First-principles data

OH adsorbed on Rh(111) precovered with 7.9 O per nm², 1.01 nm² cell by RPBE//rev-vdW-DF2 (remark: the same calculation in rev-vdW-DF2 missed its lab check on clean surfaces; the layer rearranges into a higher form than its reference, and a lower one may exist; the search may have missed a lower arrangement of the layer) -> formation energy ΔEf with respect to gaseous H2O and H2 1.28 eV, ΔE_ads relative to the clean surface (positive = weaker adsorption) 0.75 eV
oxygen interstitial (O_i) in low-density amorphous InGaZnO4, density 4.75 g/cc, mean over sites, Fermi level at the conduction band minimum, against ½O2 by HSE06 hybrid DFT (remark: a learned potential made the glass; not checked against measurements, and a related check on crystals missed) -> formation energy at charge 0 0.87 eV, formation energy at charge -2 -1.33 eV
SiH3 adsorbed on Ru(0001) precovered with 11.8 Si per nm², 1.02 nm² cell by optB88-vdW//rev-vdW-DF2 (remark: the same calculation in rev-vdW-DF2 missed its lab check on clean surfaces; the surface itself rearranges; the layer rearranges into a lower form than its reference) -> formation energy ΔEf with respect to gaseous SiH4 and H2 -0.97 eV, ΔE_ads relative to the clean surface (positive = weaker adsorption) 1.40 eV
cyclo[C(CH2)CCHCHCH]/PtSi(011), Si-terminated (axes b < a < c) by optB88-vdW//rev-vdW-DF2 (remark: the same calculation in rev-vdW-DF2 missed its lab check) -> formation energy ΔEf with respect to gaseous CH4 and H2 6.07 eV
interstitial O in amorphous In-Zn oxide (In:Zn = 1:5), at a site where it rests at charge 0 as a peroxide ion, with O bonded to In at 2.16 Å, In at 2.21 Å, and O bonded to Zn at 1.97 Å, Zn at 2.00 Å, Fermi level at the conduction band minimum, against ½O2 by DD-PBE0 (remark: a learned potential made the glass; not checked against measurements, and a related check on crystals missed; one site in one model) -> formation energy at charge 0 0.66 eV, formation energy at charge -2 -1.51 eV
CH3CCH2 adsorbate on (021)-oriented C49 TiSi2 terminated by its Si plane (lattice constants a < c < b) by RPBE//rev-vdW-DF2 (remark: the same calculation in rev-vdW-DF2 missed its lab check) -> formation energy ΔEf with respect to gaseous CH4 and H2 3.30 eV
adsorbed RuCl2(CO) on Al-terminated RuAl(100) by RPBE//rev-vdW-DF2 (remark: the same calculation in rev-vdW-DF2 missed its lab check) -> formation energy relative to Ru(s), CH4(g), H2O(g), HCl(g) and H2(g) -0.76 eV
Mo(N(CH3)2) adsorbed on Mo(111) by rev-vdW-DF2 (remark: this method missed its lab check) -> formation energy w.r.t. Mo(s) + CH4(g) + NH3(g) + H2(g) 0.51 eV
BN/IrAl(110) with mixed Al/Ir termination by rev-vdW-DF2 (remark: this method missed its lab check) -> formation energy relative to BH3(g), NH3(g) and H2(g) -0.77 eV
SiHOCH(CH2N(CH3)2)(CH3) adsorbed on Ni/Si-terminated NiSi(010) (axes b < a < c) by rev-vdW-DF2 (remark: this method missed its lab check) -> formation energy with gas-phase CH4, NH3, H2O, SiH4 and H2 molecules as reference 1.93 eV
Ir(CH3C(O)CC(CH3)O)(CO)2 adsorbed on Ir(111) precovered with 5.6 CO per nm², 1.61 nm² cell by rev-vdW-DF2 (remark: this method missed its lab check on clean surfaces) -> formation energy w.r.t. Ir(s) + CH4(g) + H2O(g) + H2(g) 7.71 eV, ΔE_ads relative to the clean surface (positive = weaker adsorption) 0.68 eV
CH3CHOH* on Co(0001) by optB88-vdW//rev-vdW-DF2 (remark: the same calculation in rev-vdW-DF2 missed its lab check) -> formation energy relative to CH4(g), H2O(g) and H2(g) 1.67 eV
amorphous indium gallium zinc oxide (In:Ga:Zn = 10:1:1 in atomic ratio) with interstitial oxygen, at a site where it rests at charge 0 as a peroxide ion, with O bonded to In at 2.28 Å, In at 2.28 Å, and O bonded to Ga at 1.92 Å, In at 2.23 Å, In at 2.60 Å, Fermi level at the conduction band minimum, against ½O2 by HSE06 hybrid DFT (remark: a learned potential made the glass; not checked against measurements, and a related check on crystals missed; a single hole may be bound too weakly; one site in one model; includes a lasting rearrangement of the glass) -> formation energy at charge -1 0.68 eV
CH3NCH adsorbed on Ru/Si-terminated CsCl-type RuSi(110) by optB88-vdW//rev-vdW-DF2 (remark: the same calculation in rev-vdW-DF2 missed its lab check) -> formation energy relative to CH4(g), NH3(g) and H2(g) 2.12 eV
amorphous indium zinc oxide (In:Zn = 2:1) with self-trapped holes forming a peroxide defect of charge +2, on atoms within a few Å of an O site at the top of the valence band, originally bonded to In at 2.02 Å, In at 2.03 Å, Zn at 2.34 Å, Fermi level at the conduction band minimum, against the perfect film by HSE06 hybrid DFT (remark: a learned potential made the glass; not checked against measurements, and a related check on crystals missed; one site in one model; includes a lasting rearrangement of the glass) -> formation energy at charge +2 2.14 eV
adsorbed SiH3SiHSiH3 on Si-terminated CoSi2(111) by RPBE//rev-vdW-DF2 (remark: the same calculation in rev-vdW-DF2 missed its lab check; a bond is so stretched that an adsorbate may be little more than its pieces; some starts fell apart, so it may be short-lived) -> formation energy ΔEf with respect to gaseous SiH4 and H2 -0.50 eV
substitutional fluorine impurity (F_O) in amorphous In-Ga-Zn-O of composition In:Ga:Zn = 1:3:6, at an O site originally bonded to Zn at 1.92 Å, Zn at 1.97 Å, Ga at 2.03 Å, In at 2.23 Å, Fermi level at the conduction band minimum, against ½F2 and ½O2 by HSE06 (relaxed in HSE06) (remark: a learned potential made the glass; not checked against measurements; one site in one model; a lower form of another sort isn't counted) -> formation energy at charge +1 -0.41 eV
V_OH defect (one H inside an O vacancy) in a-In-Ga-Zn-O with In:Ga:Zn = 3:1:2, mean over sites, Fermi level at the conduction band minimum, against ½O2 and ½H2 by DD-PBE0 (remark: a learned potential made the glass; not checked against measurements; some of its traps are shallow in r2SCAN, and may ionise in a larger cell) -> formation energy at charge -1 4.41 eV
adsorbed SiH2I on Si-terminated NiSi2(111) by optB88-vdW//rev-vdW-DF2 (remark: the same calculation in rev-vdW-DF2 missed its lab check) -> formation energy relative to SiH4(g), HI(g) and H2(g) -1.63 eV
atomic Cu adsorbed on Cu(111) by rev-vdW-DF2 (remark: this method missed its lab check) -> formation energy relative to the Cu bulk phase 0.81 eV
adsorbed CH2CC on Si-terminated NbSi2(10-12) by r²SCAN+rVV10//rev-vdW-DF2 (remark: the same calculation in rev-vdW-DF2 missed its lab check) -> formation energy ΔEf with respect to gaseous CH4 and H2 3.68 eV
substitutional fluorine impurity (F_O) in amorphous In-Ga-Zn-O of composition In:Ga:Zn = 1:3:2, at an O site originally bonded to Ga at 1.85 Å, In at 2.06 Å, In at 2.12 Å, Zn at 2.47 Å, Fermi level at the conduction band minimum, against ½F2 and ½O2 by HISS (remark: a learned potential made the glass; not checked against measurements; one site in one model) -> formation energy at charge +1 0.25 eV
CHCHCH(ads) on Al-terminated CuAl2(001), θ phase by optB88-vdW//rev-vdW-DF2 (remark: the same calculation in rev-vdW-DF2 missed its lab check) -> formation energy ΔEf with respect to gaseous CH4 and H2 2.74 eV